Calculated properties

Formula  Space group  System  Method  Distance between the Ge-N neighbours that the load stretches most (at 12.5% tensile strain) [Å]  Distance between the Ge-N neighbours that the load stretches most (at 15% tensile strain) [Å]  Distance between the Ge-N neighbours that the load stretches most (at 17.5% tensile strain) [Å]  Distance between the Ge-N neighbours that the load stretches most (at 20% tensile strain) [Å]  Distance between the Ge-N neighbours that the load stretches most (at 22.5% tensile strain) [Å]  Distance between the Ge-N neighbours that the load stretches most (at 25% tensile strain) [Å]
Ge3N4  P6_3/m  β-Si3N4-type structure, in tension along [0001], other stresses relaxed  r2SCAN  1.949  1.972  1.995  2.014  2.034  2.055